Simulation summary

Task: estimate the GGA-PBE result for Al4In4P4Sb3As (space group R3m) (+0.5% biaxial strain in the (0001) plane).
Answer: lowest zone-center optical phonon frequency (negative if imaginary) 47.51 cm^-1

Task: estimate the PET-MAD-S 1.6 (machine-learned potential) result for CaGa2Sb2 (space group R-3m).
Answer: lowest zone-center optical phonon frequency (negative if imaginary) 59.28 cm^-1

Task: estimate the GGA-PBEsol result for wurtzite GaAs (space group P63mc).
Answer: lowest zone-center optical phonon frequency (negative if imaginary) 52.93 cm^-1

Q: What does PET-OMat-S (machine-learned potential) give for GaB2N2P (space group P3m1) (at 15 GPa)?
A: The lowest zone-center optical phonon frequency (negative if imaginary) is 116.5 cm^-1.

Q: What does PET-OMat-S (machine-learned potential) give for Fe3RuC4 (space group R3)?
A: The lowest zone-center optical phonon frequency (negative if imaginary) is 178.7 cm^-1.

Task: estimate the GGA-PBEsol result for Li9P2N (space group R-3m) (+1.5% biaxial strain in the (10-10) plane).
Answer: lowest zone-center optical phonon frequency (negative if imaginary) -74.34 cm^-1, direction-averaged optical dielectric constant 5.721 and long-wavelength index of refraction (isotropic average) 2.392

Q: What does optB88-vdW give for MoSTe (space group R3m) (-2.4% biaxial strain in the (0001) plane)?
A: The lowest zone-center optical phonon frequency (negative if imaginary) is 157.7 cm^-1.

Q: What does GGA-PBEsol give for Al2GaSb3 (space group P3m1) (at 1 GPa)?
A: The lowest zone-center optical phonon frequency (negative if imaginary) is 42.44 cm^-1.

Task: estimate the PET-OMat-S (machine-learned potential) result for CoFeNa2As2 (space group P-4m2).
Answer: lowest zone-center optical phonon frequency (negative if imaginary) 129.0 cm^-1

Q: What does PET-OMat-S (machine-learned potential) give for Zr2Hf2C3N (space group R-3m)?
A: The lowest zone-center optical phonon frequency (negative if imaginary) is 83.34 cm^-1.

Q: What does DFT-LDA give for CaZnO2 (space group P3m1) (-3% biaxial strain in the (11-20) plane)?
A: The lowest zone-center optical phonon frequency (negative if imaginary) is 105.2 cm^-1, the direction-averaged optical dielectric constant is 4.234 and the long-wavelength index of refraction (isotropic average) is 2.058.

Q: What does EAM (force field) give for TiAl2 (space group Cmmm) (+2% uniaxial strain along [010], other dimensions held)?
A: The lowest zone-center optical phonon frequency (negative if imaginary) is 188.1 cm^-1.

Q: What does PET-OMAD-S (machine-learned potential) give for Al3MoTi4 (space group Cm)?
A: The lowest zone-center optical phonon frequency (negative if imaginary) is 96.75 cm^-1.

Q: What does GGA-PBE give for titanium monosilicide (space group Cmmm) (+1.5% uniaxial strain along [001], other dimensions held)?
A: The lowest zone-center optical phonon frequency (negative if imaginary) is 114.2 cm^-1.

Task: estimate the MACE-MPA-0 (machine-learned potential) result for Ba2FeVO6 (space group Pmm2).
Answer: lowest zone-center optical phonon frequency (negative if imaginary) -309.8 cm^-1

Task: estimate the MEAM (force field) result for hcp iridium (space group P6_3/mmc) (-1% biaxial strain in the (0001) plane).
Answer: lowest zone-center optical phonon frequency (negative if imaginary) 143.3 cm^-1